ReLuCaO6 in P2 by DFT-r2SCAN -> ε_s 12.5
ScH2I in Cmc2_1 by r²SCAN+rVV10 -> mass density 3.89 g/cm³, decomposition energy (negative if stable) 82 meV atom⁻¹, cohesive energy E_c 3.40 eV atom⁻¹
InCsSiF6 in P3m1 by DFT-HSE06 -> computed direct gap E_g^dir 5.81 eV
Tl3SeCl in Pnma by r²SCAN+rVV10 -> volume 30.7 A^3/atom
Sn2Mg2ScLi in P-4m2 by DD-r²SCANH with spin-orbit coupling -> computed E_gap 0.92 eV
HgPdMg8 in P4/mmm by r²SCAN, for the best-conducting or the mean polarisation -> lowest plasmon excitation energy (polarization-averaged or polarized along the best-conducting direction) 10.71 eV
elpasolite YLiCs2Br6 by DD-r²SCANH with spin-orbit coupling -> bandgap difference (lowest direct − fundamental, DD-r2SCANH) 0.00 eV
AlCuGe2As4 in I-4 by r²SCAN, of the electrons alone, at long wavelengths -> birefringence magnitude 0.066, refractive index n 3.890
Al2Ga3Sc in P4/mmm by r²SCAN, for the best-conducting or the mean polarisation -> lowest plasmon excitation energy (polarization-averaged or polarized along the best-conducting direction) 15.11 eV
tetragonal CuI by r²SCAN+D4 -> decomposition energy (negative if stable) 32 meV atom⁻¹
Zn4NiLu in P-6m2 by DFT-r2SCAN -> computed E_gap 0.00 eV
BaTe3 in P-42_1m by optB86b-vdW -> net magnetic moment μ 0.00 Bohr magnetons per atom